RhCl2 + NH2 dissociation channel of the isolated RhCl2(NH2) molecule | ωB97M-V//ωB97X-D3(BJ) (remark: not checked against measurements; unsure, as CCSD(T) disagrees; a ground state's spin is unsure) | bond dissociation energy at 0 K 1.96 eV
gas-phase dissociation MoO2Cl(NEt2) → MoO2(NEt2) + Cl | ωB97M-V//ωB97X-D3(BJ) (remark: not checked against measurements) | bond dissociation energy at 0 K 4.27 eV